DFT results

Compound, Symmetry, System, Functional, Remark, Result
"a-SiO2, 1.4 free OH per square nanometre", -, "ligand transfer O* + Htfac → O-H* + tfac* (tfac = trifluoroacetylacetonate), which hands tfac to a top Si atom (originally bonded to 4 O), 1.45 nm² surface cell", r2SCAN+rVV10, "not checked against measurements; one patch of a glass that a learned potential made; the site is in a strained three-membered ring; the surface is metastable, as it has a lower form", "activation energy E_a, referenced to the adsorbed state 0.71 eV; transition-state energy vs. reactants at infinite separation 0.08 eV; largest cumulative energy rise between any state and a later one on the reaction pathway 0.71 eV"
hcp Ru(0001) with an ordered adlayer of one H atom per primitive surface cell, -, primitive 2D unit cell of the surface, r2SCAN + Boltzmann transport, this method missed its lab check; the layer's order was imposed; the layer has no moiré or disorder to scatter from, drift-momentum loss fraction 1 − p on electron scattering (specular = 0) 0.018; (ρ_film − ρ_0)·t/2 for a thick film with two identical surfaces 0.13 μΩ cm nm
adsorbate-free W(110), -, "surface W atom (bonded to 10 W, and to 2 C of the adsorbate; 0.2 Å above the adsorbate-free surface's top heavy atom; one of 2 alike) beside intact adsorbed Mo(CO)6, coverage = 0.88/nm2", r2SCAN+rVV10, "at best metastable, as a reacted form is lower", shortest W–W bond 2.72 Å; W-W bond length (max) 3.25 Å; closest W–C contact distance to the adsorbate 2.35 Å; max. W-C bond length (substrate-adsorbate) 2.36 Å
NH3-promoted aqueous hydrolysis of Si(OH)3-F at the Si-F bond, -, "3 additional explicit water molecules, 1 M etchant, associative mechanism", ωB97M-V/C-PCM//B3LYP-D4, this method missed its lab check, Gibbs free energy of the product complex relative to the separated reactants at 25 °C 1.6 kJ mol⁻¹
InGaZnO4 (indium gallium zinc oxide), #10, "hydrogen interstitial defect next to an oxygen monovacancy, Ga and Zn ordered in rows, charge +1, Cs symmetry, atom: the defect's H, with 1 Ga and 2 Zn as neighbours", r2SCAN meta-GGA, -, highest local vibrational mode (LVM) frequency with only this atom allowed to move 1156 1/cm; Einstein wavenumber along the intermediate principal axis (all other atoms fixed) 914 1/cm; single-atom vibrational frequency in the softest direction with all other atoms frozen 819 1/cm
chlorine-covered germanium (001) 2×1 surface, -, "neutral In atom on Ge's site, 1.28 nm² surface cell", r2SCAN+rVV10, this method missed its lab check, "segregation energy from the ninth to the sixth atomic layer, negative if favourable -0.02 eV; segregation energy from the ninth atomic layer to the top atomic layer, with that site's Cl gone to the gas as ½ Cl2 (negative if favourable) 1.35 eV"
Sn at the (310)[001] Σ5 STGB of bcc Mo, -, "replacing Mo, 1.27 solute atoms per nm²", PBEsol + Landauer transport, the same calculation in r2SCAN missed its lab check on pure metals' clean boundaries; may not be converged, RA_doped − RA_clean 0.179 fΩ m²; resistance–area product (RA) 0.816 fΩ m²; R̄ 50.8 %; G/A (Landauer) 0.6225 ×10¹⁵ S/m²
gas-phase dissociative electron attachment e⁻ + Co(acac) → Co⁻ + acac, -, acac: acetylacetonato, ωB97M-V//ωB97X-D3(BJ), not checked against measurements, thermochemical threshold at 0 K 2.90 eV
baddeleyite-type hafnium(IV) oxide, -, "carbon interstitial defect, overall spin moment 0 μB when the defect charge is +4, 1 μB when it is +3, metastable arrangement when it is +3", HISS, "one charge is never the lowest (negative U); the carrier changes its orbital on the way; such barriers missed their lab check, and real ones can be far lower", "non-radiative electron-capture barrier by Marcus theory, starting from charge state +4 0.00 eV"
1T-hafnium(IV) sulfide, #164, niobium-for-hafnium substitution, HSE06 hybrid DFT, less sure for a partly filled d or f shell; this method missed its lab check, (+/0) charge transition level above the VBM 0.99 eV; donor ionization energy (+/0) 0.84 eV; acceptor ionization energy (0/−) 1.43 eV; (0/−) charge transition level below the CBM 0.40 eV
wurtzite GaN, P63mc, "Ga on N's site, charge +3, spin 1/2, about Cs symmetry, nucleus: Ga with 3 N at 1.89 Å, 3.38 Å from the atom with the most spin", HSE06 hybrid DFT, this charge is never the stable one, ⁶⁹Ga quadrupole coupling constant 89.8 MHz; EFG asymmetry parameter η 0.01; Voronoi spin population of the atom 0.034 electrons; s-projected spin magnetization within the atom's PAW sphere 0.002 electrons; p contribution to the site's PAW-sphere spin magnetisation 0.008 electrons; atomic d spin population ρ_d (PAW sphere) 0.002 electrons
WF5 adsorbed on Si-terminated tetragonal WSi2(112), -, -, rev-vdW-DF2, "this method missed its lab check; some starts fell apart, so it may be short-lived", "adsorbate binding energy (negative = attractive) -2.44 eV; ΔE_f (vs. W(s), HF(g), H2(g)) -3.24 eV"
gas-phase reaction MnCp(CO)2(NH3) → MnCp(CO)(NH3) + CO, -, -, a collision-limit estimate on CCSD(T)//PBE0-D3(BJ), not checked against measurements; a ground state's spin is unsure; a large T1 diagnostic, log10 of an upper bound on the high-pressure rate constant in s⁻¹ at 200 °C -0.4; log10 of an upper bound on the high-pressure rate constant in s⁻¹ at 300 °C 3.1; log10 of an upper bound on the high-pressure rate constant in s⁻¹ at 400 °C 5.5
gas-phase dissociation Sn(iPr)(NMe2) → Sn(NMe2) + iPr, -, -, r2SCAN-D4//ωB97X-D3(BJ), not checked against measurements, BDE(0 K) 1.81 eV
amorphous indium gallium zinc oxide with an atomic ratio of In:Ga:Zn = 4:1:1, -, "O atom (bonded to 4 In; 3.42 Å from the defect) at an O vacancy holding one H (charge -1; as H on metal; the missing O was bonded to 2 In and 1 Ga; nearest metals In at 1.7 Å, In at 1.8 Å, In at 2.1 Å, In at 3.0 Å and In at 3.6 Å)", HSE06 on r2SCAN geometries, "such values missed their lab check; a learned potential made the glass; it may ionize in a larger cell; metals trap two of the electrons, and in HSE06 such forms are almost never as stable as charge +1; the sign means little, as η is near 1", NQCC C_Q for ¹⁷O 3.11 MHz
amorphous In-Ga-Zn oxide (In:Ga:Zn = 2:1:1), -, "Ga atom (bonded to 6 O; 3.95 Å from the defect) at an O vacancy holding two H (charge 0; as two H on metals; the missing O was bonded to 1 In, 1 Ga and 2 Zn; nearest metals In at 1.9 Å, Ga at 2.0 Å, Zn at 2.1 Å, Zn at 2.2 Å and Zn at 3.6 Å)", HSE06 on r2SCAN geometries, such values missed their lab check; a learned potential made the glass, nuclear quadrupole coupling constant C_Q of ⁷¹Ga -15.9 MHz
the transition state for diffusion of N into the Ta(110) surface, -, "1.6 N atoms/nm², between its most stable site on the surface and that up to 2.15 Å deep", rev-vdW-DF2, -, h_N above the clean-surface top atomic plane -0.29 Å; distance between N and the closest Ta atom 1.95 Å; Bader effective charge of N -1.53 e
lone tungsten atom on a free-standing one-layer h-BN membrane with a 21.8° pentagon/heptagon tilt grain boundary of the N-N bonded type, -, -, rev-vdW-DF2 on r2SCAN+rVV10 geometries, "not checked against measurements; a trap on the path costs more to leave; from below, a trap on the path costs more to leave; the highest hop lies on one face, not in the crossing; assumes that the spin changes freely", "through-layer migration barrier for an atom landing on the upper face, relative to its landing site 0.39 eV; E_a for penetration of the sheet from below, from the landing site 0.38 eV"
gaseous SeOCl2⁻, -, "doublet, anion of: dichlorooxoselenium", ωB97X-D3(BJ), -, harmonic vibrational frequency of mode 1 of 6 (ascending order) 89 1/cm; harmonic vibrational frequency of mode 2 of 6 (ascending order) 106 1/cm; harmonic vibrational frequency of mode 3 of 6 (ascending order) 193 1/cm; harmonic vibrational frequency of mode 4 of 6 (ascending order) 243 1/cm; harmonic vibrational frequency of mode 5 of 6 (ascending order) 288 1/cm; harmonic vibrational frequency of mode 6 of 6 (ascending order) 968 1/cm
elemental silicon-I, -, "hydrogen interstitial defect next to a carbon interstitial defect, total magnetization (μB): 1 for q = 0, 0 for q = -1", r2SCAN meta-GGA, one charge would lose its carrier to a band; such values missed their lab check, "energy released on relaxing charge state 0 from the equilibrium geometry of charge state -1 to its own 0.18 eV; HR factor, q = 0, starting at the q = -1 geometry 9.8; effective phonon energy at charge 0, 0/-1 configuration coordinate 18 meV; energy released on relaxing charge state -1 from the equilibrium geometry of charge state 0 to its own 0.12 eV; HR factor, q = -1, starting at the q = 0 geometry 7.1; effective phonon energy at charge -1, 0/-1 configuration coordinate 16 meV"
interstitial H near the interface of SiO2 on 4H-SiC(1-100), -, "1.8 Å into the amorphous SiO2 from interface 1, bonded to 1 O at charge +1, bonded to 1 O at charge -1", HISS, "one site in one model; the H stays a proton, with its electrons on the stack's own atoms; the same calculation in HSE06 missed its lab check", U_eff = E(q+1) + E(q−1) − 2E(q) at q = 0 0.23 eV
the gas-phase dissociative ionization e⁻ + Pt(C2H4)(CO)2 → Pt(C2H4)(CO) + CO⁺ + 2 e⁻, -, -, B2GP-PLYP-D3(BJ)//ωB97X-D3(BJ), not checked against measurements, thermochemical threshold at 0 K 15.44 eV
AlN glass, -, "reaction Al-N + NH3 → Al-NH2 + H-N of one molecule with one Al-N bond, at one 1.86 Å bond picked for a low product, with the attacked Al bonded to 4 N, and the leaving N to 4 Al at angles of 94°, 101° and 139° to the bond", rev-vdW-DF2 on r2SCAN+rVV10 geometries, the same calculation in r2SCAN+rVV10 missed its lab check on reaction energies; a learned potential made the glass; other bonds change too; the search is unsure in glasses with a metal; the attacked bond doesn't fully break; includes a lasting rearrangement of the glass, "energy of reaction from the separated gas molecule and glass, negative when energetically favored -0.23 eV"
gas-phase reaction Si(CH3)3(N(C(CH3)(NCH3))(CH3)) → CH3NC(CH3)NCH2 + SiH(CH3)3, -, -, transition-state theory on PBE0-D3(BJ) with Lindemann falloff, the same calculation in ωB97M-V missed its lab check on main-group rates, log₁₀ of the unimolecular rate constant k_uni (s⁻¹) at 300 °C in 100 Pa of N2 -14.4